First-principles data

B3PAsSb (space group P3m1) by PET-OMAD-S (machine-learned potential) => elastic stiffness constant C44 85.77 GPa, Voigt-Reuss-Hill Poisson ratio ν_VRH 0.202, hardness (Vickers, empirical estimate) 14.58 GPa, longitudinal wave speed c_L in a polycrystal 7.157 km/s, transverse sound velocity v_t of the polycrystalline aggregate 4.373 km/s, Θ_D (elastic) 592.9 K
CoPtCuNi (space group P4mm) by EAM (force field) => elastic stiffness constant C44 93.24 GPa, Voigt-Reuss-Hill Poisson ratio ν_VRH 0.348, longitudinal wave speed c_L in a polycrystal 4.307 km/s, transverse sound velocity v_t of the polycrystalline aggregate 2.082 km/s, Θ_D (elastic) 304.6 K
GaAlSb2 (space group P-4m2) by PET-OMAD-S+D3(BJ) (machine-learned potential) => elastic stiffness constant C44 37.29 GPa
ZrPtGe (space group F-43m) by PBE => elastic stiffness constant C44 76.71 GPa
Pd4GeHf (space group P-6m2) by SevenNet-l3i5 (machine-learned potential) => elastic stiffness constant C44 8.94 GPa
TiWCS (space group P-6m2) by PET-OMat-S (machine-learned potential) => elastic stiffness constant C44 70.36 GPa
La2MoFeSi2 (space group P-4m2) by SevenNet-0 (machine-learned potential) => elastic stiffness constant C44 22.60 GPa, Voigt-Reuss-Hill Poisson ratio ν_VRH 0.337, longitudinal wave speed c_L in a polycrystal 3.987 km/s, transverse sound velocity v_t of the polycrystalline aggregate 1.978 km/s, Θ_D (elastic) 237.5 K
Li4AsH (space group I4_1/a) by PET-MAD-S 1.6 (machine-learned potential) => elastic stiffness constant C44 24.31 GPa, Voigt-Reuss-Hill Poisson ratio ν_VRH 0.269, longitudinal wave speed c_L in a polycrystal 5.021 km/s, transverse sound velocity v_t of the polycrystalline aggregate 2.824 km/s, Θ_D (elastic) 377.2 K
Bi2AlGaO6 (space group R3) by MACE-MPA-0 (machine-learned potential) => elastic stiffness constant C44 41.24 GPa, Voigt-Reuss-Hill Poisson ratio ν_VRH 0.311, longitudinal wave speed c_L in a polycrystal 4.606 km/s, transverse sound velocity v_t of the polycrystalline aggregate 2.411 km/s, Θ_D (elastic) 349.7 K
CdSnP2 (space group R3m) by PET-OMAD-S (machine-learned potential) => elastic stiffness constant C44 20.53 GPa
HfSiC2 (space group R3m) by PET-OMat-S (machine-learned potential) => elastic stiffness constant C44 21.76 GPa, Voigt-Reuss-Hill Poisson ratio ν_VRH 0.347, longitudinal wave speed c_L in a polycrystal 5.681 km/s, transverse sound velocity v_t of the polycrystalline aggregate 2.751 km/s, Θ_D (elastic) 387.9 K
TaNb2C3 (space group P-3m1) by PET-MAD-S 1.6 (machine-learned potential) => elastic stiffness constant C44 184.0 GPa, Voigt-Reuss-Hill Poisson ratio ν_VRH 0.269, longitudinal wave speed c_L in a polycrystal 6.447 km/s, transverse sound velocity v_t of the polycrystalline aggregate 3.625 km/s, Θ_D (elastic) 535.6 K